## Ga<sub>3</sub>PAsSb (Cm, No. 8)
GGA-PBEsol results
Voigt–Reuss–Hill shear modulus: 38.92 GPa
E<sub>VRH</sub>: 97.39 GPa
isotropic Poisson ratio (VRH): 0.251
hardness (Vickers, empirical estimate): 5.877 GPa

## In3Al3As4Sb2 (P2), Cd substituting for In (next to 2 As and 2 Sb), 1 in 6
rVV10 results
theoretical energy gap between occupied and unoccupied states: 0.000 eV

## HfZrCS (P-6m2, No. 187), neutral native carbon interstitial (C<sub>i</sub>), 32-atom host supercell, chemical potentials taken from the elemental phases
HSE results
remark: doubtful: it includes the strain energy of another functional's geometry
defect formation energy: 3.15 eV

## IrNiSi<sub>4</sub> (R-3m, No. 166)
SevenNet-l3i5 (machine-learned potential) results
remark: without LO-TO splitting
highest optical phonon frequency at Γ: 295 cm⁻¹